| Compound | Case | Theory | Remark | Result |
|---|---|---|---|---|
| the gas-phase reaction SiH2Me2 + NH3 → SiHMe2(NH2) + H2 | - | PBE0-D3(BJ) | not checked against measurements; the barrier from the reactants' complex may be much higher | one-step activation enthalpy at 298 K relative to the separated reactants 152.6 kJ/mol; entropy of the transition state relative to the separated reactants at 298 K and 1 bar, single step -141 J/(mol K) |
| amorphous In-Ga-Zn oxide (In:Ga:Zn = 3:1:2) | O atom (bonded to 2 In and 1 Zn at 1.92 to 2.10 Å), defect-free, quenched sample 1 | r²SCAN | such values missed their lab check; a learned potential made the glass | ¹⁷O quadrupolar coupling constant C_Q 4.09 MHz; asymmetry parameter of the nuclear quadrupole interaction 0.34 |
| 5-layer stack of MoS2 in AbA CaC BcB CbC BaB stacking | sites lettered from the bottom, anions in capitals | rev-vdW-DF2 | not checked against measurements | interplanar spacing across the van der Waals gap between layers 1 and 2 from the bottom 3.018 Å; interplanar spacing across the van der Waals gap between layers 2 and 3 from the bottom 3.018 Å; interplanar spacing across the van der Waals gap between layers 3 and 4 from the bottom 3.042 Å; interplanar spacing across the van der Waals gap between layers 4 and 5 from the bottom 3.019 Å |
| gas-phase protolysis Pt(CH3)2(cod) + CH3OH → Pt(CH3O)(CH3)(cod) + CH4 | cod: 1,5-cyclooctadiene | PBE0-D3(BJ)//ωB97X-D3(BJ) | the same calculation in ωB97M-V missed its lab check on transition metals' reaction enthalpies | enthalpy change of the reaction at 298 K -26.9 kJ/mol |